Simulation summary

Formula	Theory	Ev(film) - Ev(substrate) [eV]	Ec(film) - Ec(substrate) [eV]
ZnTe(110) (F-43m)/HfSiO4(100) (I4_1/amd) heterojunction	r²SCAN+rVV10 with HSE06 band edges	3.94	-1.32
ScPO4(110) (I4_1/amd)/Nb2O5(100) (C2/c) heterojunction, coincidence cell 2	r²SCAN+rVV10 with HSE06 band edges	-0.709	1.89
MnPS3(001) (C2/m)/K2Se(111) (Fm-3m) heterojunction	r²SCAN+rVV10 with HSE06 band edges	-2.02	-1.99
P4/nmm BaHBr(001) on Pc Ag2ZnSiS4(010)	r²SCAN+rVV10 with HSE06 band edges	-0.193	0.906
Fm-3m MgO(100) on Fm-3m Mg2Ge(110)	r²SCAN+rVV10 with HSE06 band edges	-3.48	2.80
R-3m CdCl2(0001) on R-3m MgAl2Se4(0001)	r²SCAN+rVV10 with HSE06 band edges	-3.44	-0.537
PbTiO3(100) (P4mm)/Al4C3(0001) (R-3m) heterojunction	r²SCAN+rVV10 with HSE06 band edges	-1.70	-0.985
Ag2SiO3(001) (P2_12_12_1)/CdSe(10-10) (P6_3mc) heterojunction	r²SCAN+rVV10 with HSE06 band edges	0.543	1.11